When Cu2LaAsP [Cmcm] is calculated with mBEEF, the mean density of states in a window of roughly ±0.4 eV centred on E_F is 0.354 states/eV per atom.
We ran PBEsol on the Ga2SeTe2(010) surface [Cc] (d_slab = 7.0 Å) and found that its VBM depth below vacuum is 4.66 eV.
We ran PBEsol on CuPd3O [Pm-3m] and found that its mean density of states in a window of roughly ±0.4 eV centred on E_F is 0.569 states/eV per atom.
We ran HSE06 on a film, in (100) orientation, of V2TiHfO8 (around 10 Å in thickness, indices relative to the ordered structure's axes, outermost O exchanged for S) and found that its mean density of states in a window of roughly ±0.2 eV centred on E_F is 0.074 states/eV per atom, its spin polarisation in the vicinity of the Fermi level is 61.96 % and its max. atomic spin moment m_s is 1.277 μ_B.
When a film, in (10-11) orientation, of Ni2PtCo2 (around 9 Å in thickness, indices relative to the ordered structure's axes, outermost Co exchanged for Pd) is calculated with HSE06, the total magnetic moment per atom is 1.04 Bohr magnetons per atom.
We ran HSE06 on Mg3Ca5C16 [Fmmm] and found that its average bond length from Ca to its 2 closest atoms is 2.497 Å.
When a neutral S monovacancy in Pt2SnSSe5 [P3m1] (relative to the pure elements, supercell of 36 atoms) is calculated with LDA (remark: doubtful: it includes the strain energy of another functional's geometry), the formation enthalpy is 2.13 eV.
When a Sc-for-Zr substitution in SnZnAgZr [Pmmm] (1/8 substitution) is calculated with r2SCAN, the a-axis length is 4.121 Å, the b lattice parameter is 4.219 Å, the c lattice constant is 4.392 Å, the average bond length at the dopant site (12 nearest neighbors) is 2.994 Å and the atomic volume change ΔΩ/Ω_0 is 0.068 %.
When the CaBaF2(10-10) surface [R-3m] (d_slab = 6.3 Å) is calculated with HSE06, the computed band gap E_g is 0.00 eV.
When Ru substituting for Al in beta-Al2TiO5 [Cmcm] (1 in 12) is calculated with BEEF-vdW (remark: doubtful: it includes the strain energy of another functional's geometry), the energy of substitution is 6.77 eV.
We ran LDA on the (110) surface of PdCuAl2 [Fm-3m] (12.7 Å film) (remark: doubtful: it includes the strain energy of another functional's geometry) and found that its surface energy σ is 1.37 J m-2.
We ran BLYP on the Ti4SbN2S(11-20) surface [P-6m2] (d_slab = 4.8 Å) (remark: doubtful: it includes the strain energy of another functional's geometry) and found that its surface energy σ is 1.02 J m-2.
We ran BLYP on Zr2N2O [C2/m] (remark: doubtful: it includes the strain energy of another functional's geometry) and found that its E_f is -2.32 eV per atom.
When an Ag-for-Mg substitution in half-Heusler NiMgSb [F-43m] (1/8 substitution) is calculated with HSE06, the mean density of states in a window of roughly ±0.4 eV centred on E_F is 0.373 states/eV per atom.
When Ir substituting for Cu in CuC2N3 [Cmcm] (1 in 6) is calculated with HSE06+D3(BJ) (remark: doubtful), the computed maximum bandgap in the neighbourhood of the Fermi energy is 1.052 eV.
When Cu5YLa4 [P4/mmm] is calculated with r2SCAN, the a-axis length is 3.586 Å and the c lattice constant is 18.26 Å.
We ran HSE06 on a neutral Ga monovacancy (next to 1 N) in Ga5N2PAs2 [Cm] (30 atoms per supercell) and found that its computed HOMO-LUMO energy gap ΔE_HL is 0.000 eV.
When the AlGaN2(010) surface [Pna21] (d_slab = 9.4 Å) is calculated with PBEsol, the EA is 3.48 eV.
When the Ga3InPAs3(11-20) surface [R3m] (d_slab = 6.1 Å) is calculated with PBEsol, the EA is 4.83 eV.
When Sr3PtGa3Ge2 [P-62m] is calculated with HSE06 (remark: doubtful), the mean density of states in a window of roughly ±0.2 eV centred on E_F is 0.303 states/eV per atom.
We ran MS0 on Al2NiPt [Fm-3m] (remark: doubtful: it includes the strain energy of another functional's geometry) and found that its E_f is -0.92 eV per atom.
When an Al-for-Zn substitution in TiZnSiO5 [Cc] (1/4 substitution) is calculated with r2SCAN, the computed maximum bandgap in the neighbourhood of the Fermi energy is 2.999 eV and the computed HOMO-LUMO energy gap ΔE_HL is 0.425 eV.
We ran r2SCAN+rVV10 on the CrCdTlCl6(11-20) surface [P312] (d_slab = 13.0 Å) and found that its VBM depth below vacuum is 7.16 eV.
We ran r2SCAN on RhScGe [P-62m] and found that its mean density of states in a window of roughly ±0.4 eV centred on E_F is 0.398 states/eV per atom.